Calculated properties

HfWMo2Si8 (space group Cmmm), neutral Si vacancy (next to 2 Hf, 1 Mo, 9 Si and 2 W), 24-atom cell by DFT (r2SCAN) → mean outward shift of the defect site's first shell of neighbours -0.004 Å, largest shift of a host atom 0.099 Å